Simulation summary

| formula | functional | remark | substitutional Ru energy relative to the most stable Ru site there [eV] | energy of substitutional Ru paired with an Mo-site vacancy, relative to the lowest-energy Ru state there [eV] |
|---|---|---|---|---|
| Ru diffusion along the Σ3(112)[1-10] symmetric tilt GB in bcc Mo | RPBE | the same calculation in r2SCAN missed its lab check | 0.00 | 2.25 |